ZnSbI (Cmcm) / DFT-LDA / harmonic mean of the directional hole effective masses: 0.160 mₑ
MnFe7 (Cmmm), (100) surface, 5.6 Å film / HSE12s / calculated band gap: 0.00 eV
HfTaTe2Se2 (P2/m) / r2SCAN+D3(BJ) / D(E) averaged from about 0.4 eV below to about 0.4 eV above EF: 0.405 states/eV per atom
Ca₂Au₂Al (C2/c), (100) surface plane, t_film = 9.8 Å / GGA-PBEsol (remark: doubtful) / vacuum work function: 2.91 eV
K₂PbSeTe (P2₁/m) / PBEsol+D3(BJ) / calculated direct gap Eg,dir: 1.284 eV
Zr₂Zn₃In₃ (Pmmm), Hf_Zr center, substituted fraction x = 1/8 / HISS / D(E) averaged from about 0.4 eV below to about 0.4 eV above EF: 0.228 states/eV per atom
AgH₃NBr (P2₁/m), Hg_Ag center, substituted fraction x = 1/8 / optB88-vdW / total spin magnetic moment of the cell: 0.984 Bohr magnetons / largest atomic spin magnetic moment: 0.286 Bohr magnetons
Fe9Ge (C2/m), (010) surface, 4.0 Å film / r²SCAN / D(E) averaged from about 0.2 eV below to about 0.2 eV above EF: 0.803 states/eV per atom / spin polarisation near the Fermi level: -43.01 % / largest atomic spin magnetic moment: 3.065 Bohr magnetons